{"formula": "Mn6Fe3Co2Ge", "sg": "Cmmm", "xc": "optPBE-vdW", "net magnetic moment [μB per atom]": 1.8}
{"formula": "Cs2Na2LiBr5", "sg": "C2/m", "xc": "DFT-PBEsol", "remark": "doubtful", "hole mass (harmonic mean over directions) [m_e]": 2.979}
{"formula": "K2PdTe2", "sg": "C2/m", "xc": "DFT-r2SCAN", "lattice constant a [Å]": 8.897, "lattice constant b [Å]": 10.29, "lattice constant c [Å]": 4.018}
{"formula": "V4InGaC2", "sg": "P-6m2", "case": "(11-20) surface, thickness t = 5.9 Å", "xc": "DFT-r2SCAN", "density of states within about 0.2 eV of the Fermi level [states/eV per atom]": 0.524}